Ru$_2$YSi$_2$ (space group I4/mmm), spin-unpolarized
functional: r2SCAN
shear modulus G: 88 GPa
E-modulus: 223 GPa

NbVCo (space group Amm2)
functional: PBEsol
shear modulus G: 85 GPa
E-modulus: 226 GPa

ScBiO$_4$ (space group Cmmm)
functional: r2SCAN
shear modulus G: 79 GPa
E-modulus: 205 GPa

GaAlSb2 (space group I-42d)
functional: r²SCAN+rVV10
shear modulus G: 33 GPa
E-modulus: 84 GPa

Mn$_8$Ba$_8$O$_{21}$ (space group Pm)
functional: r2SCAN
shear modulus G: 66 GPa
E-modulus: 163 GPa

SnP2S6 (space group R3)
functional: r²SCAN+rVV10
shear modulus G: 17 GPa
E-modulus: 42 GPa

CoFeCe (space group Imma)
functional: r2SCAN
shear modulus G: 22 GPa
E-modulus: 62 GPa

Ru$_3$MnSi$_8$ (space group P4/mmm)
functional: r2SCAN
shear modulus G: 121 GPa
E-modulus: 300 GPa

Hf$_5$ScN$_6$ (space group C2/m)
functional: r2SCAN
shear modulus G: 173.1 GPa
E-modulus: 428 GPa

Ni$_3$Fe$_2$ (space group I4/mmm)
functional: r2SCAN
shear modulus G: 88 GPa
E-modulus: 231 GPa

AlTi$_4$Ge$_6$Si (space group I$\bar{4}$m2)
functional: r2SCAN
shear modulus G: 92 GPa
E-modulus: 220 GPa

Na$_4$O$_6$ (space group R3c)
functional: r2SCAN
shear modulus G: 21 GPa
E-modulus: 54 GPa

CeCrB4 (space group Pbam)
functional: r2SCAN
shear modulus G: 196 GPa
E-modulus: 442 GPa

TaZrN$_3$ (space group Pnma)
functional: r2SCAN
shear modulus G: 127 GPa
E-modulus: 328 GPa

CrFeTeO$_6$ (space group P4$_2$nm)
functional: r²SCAN+U
shear modulus G: 108 GPa
E-modulus: 277 GPa

NaCu3F7 (space group C2/c)
functional: r²SCAN+U
shear modulus G: 31 GPa
E-modulus: 81 GPa

perovskite VGdO$_3$
functional: r²SCAN+U
shear modulus G: 90 GPa
E-modulus: 234 GPa

Co$_{21}$Ta$_2$B$_6$ (space group Fm$\bar{3}$m)
functional: r2SCAN
shear modulus G: 111 GPa
E-modulus: 288 GPa

Cd$_2$MgS$_3$ (space group Cmc2$_1$)
functional: r²SCAN+rVV10
shear modulus G: 17 GPa
E-modulus: 47 GPa

PtCoTi (space group Cmcm)
functional: r2SCAN
shear modulus G: 76 GPa
E-modulus: 202 GPa

ReLaBa$_2$O$_6$ (space group Fm$\bar{3}$m)
functional: r2SCAN
shear modulus G: 42 GPa
E-modulus: 115 GPa

Fe$_2$Sr$_3$O$_7$ (space group Cmcm)
functional: r2SCAN
shear modulus G: 80 GPa
E-modulus: 201 GPa

SrTe$_2$ (space group Pa$\bar{3}$)
functional: r²SCAN+U+rVV10
shear modulus G: 7 GPa
E-modulus: 20 GPa

Cr$_2$Ag$_5$F$_{12}$ (space group P$\bar{1}$)
functional: r²SCAN+U
shear modulus G: 10 GPa
E-modulus: 28 GPa

ZrFe6Ge6 (space group P6/mmm)
functional: r2SCAN
shear modulus G: 89 GPa
E-modulus: 222 GPa

orthorhombic La2CoO4 (space group Cmce)
functional: r2SCAN
shear modulus G: 61 GPa
E-modulus: 160 GPa

InSr$_2$N (space group Cmcm)
functional: r2SCAN
shear modulus G: 25 GPa
E-modulus: 62 GPa

Nb$_2$C (space group Pbcn)
functional: r2SCAN
shear modulus G: 118 GPa
E-modulus: 305 GPa

CrBaS$_2$ (space group P4/nmm)
functional: r2SCAN
shear modulus G: 27 GPa
E-modulus: 69 GPa

SnGaO$_3$ (space group P$\bar{3}$1m)
functional: r2SCAN
shear modulus G: 41 GPa
E-modulus: 109 GPa

GaMnB (space group Cmcm)
functional: r2SCAN
shear modulus G: 78 GPa
E-modulus: 191 GPa

Al$_2$Mn$_3$Ge (space group Cmmm)
functional: r2SCAN
shear modulus G: 78 GPa
E-modulus: 187 GPa